{"compound": "B24C3O2", "space_group": "Cm", "method": "derived from diffusion Monte Carlo on cohesion (with LDA's fixed nodes) and from the RPA on formation and cohesion (on r2SCAN's orbitals)", "cohesive energy missed by the RPA [eV/atom]": 0.42}
{"compound": "marcasite-type manganese diantimonide", "method": "r2SCAN meta-GGA", "bulk modulus B [GPa]": 55}
{"compound": "NdTcAsO", "space_group": "P4/nmm", "system": "double counting: fixed, kelvin: 600", "method": "PBEsol+DMFT at 600 K with a fixed double counting, paramagnetic", "remark": "4f levels left out; 4f moments left out", "DMFT gap in the paramagnetic phase [eV]": 0.0, "DMFT mass renormalization": 1.30, "DMFT Sommerfeld coefficient Cel/T per formula unit [mJ/(mol K²)]": 5.4, "largest dynamically screened local magnetic moment along a single axis in the paramagnetic phase (DMFT) [μB]": 0.30, "maximum root-mean-square z component of the instantaneous local moment in DMFT [μB]": 1.75}
{"compound": "Li3Nb3Mo4B20", "space_group": "P2/m, no. 10", "method": "r2SCAN meta-GGA", "bulk modulus B [GPa]": 246}
{"compound": "Mn2GaSi", "space_group": "P4mm, no. 99", "method": "r2SCAN meta-GGA", "cell volume per atom [A^3/atom]": 13.8}
{"compound": "HfVPd6", "space_group": "Fm-3m", "method": "r2SCAN meta-GGA", "net magnetic moment μ [μ_B/atom]": 0.22}
{"compound": "Cd2Zn3O5", "space_group": "Cmc2_1, no. 36", "method": "r2SCAN meta-GGA", "cell volume per atom [A^3/atom]": 12.3}
{"compound": "CuGa3O6", "space_group": "Pna2_1, no. 33", "method": "r2SCAN meta-GGA", "cell volume per atom [A^3/atom]": 10.1}
{"compound": "FePd2Au", "space_group": "I4/mmm, no. 139", "method": "r2SCAN meta-GGA", "maximum atomic magnetic moment μ_max [μB]": 3.52, "μ0M [T]": 0.77, "magnitude of the spin polarization at the Fermi level [%]": 37, "energy of the lowest non-ferromagnetic order relative to the ferromagnetic state [meV per magnetic atom]": 100}
{"compound": "Fe6InSn", "space_group": "P-6m2", "system": "(21-30) surface", "method": "r2SCAN meta-GGA", "surface energy per unit area [J/m²]": 1.48}
{"compound": "K8SrCaW4ReO20(AsO4)", "space_group": "P1, no. 1", "method": "derived from DFT (r2SCAN)", "band gap of the r2SCAN starting point for G0W0 [eV]": 3.22}
{"compound": "In4(C4H10S)F12·H2O", "space_group": "P1, no. 1", "method": "r2SCAN meta-GGA", "formation energy [eV/atom]": -1.45}